Calculated properties

1. Mg2BaS3 [Immm]: r²SCAN B/G 1.77, longitudinal sound velocity 5.51 km s⁻¹, S-wave velocity VS 3.13 km s⁻¹, vm 3.48 km s⁻¹, Debye temp. 364 K, amorphous limit of the lattice thermal conductivity 0.81 W/m·K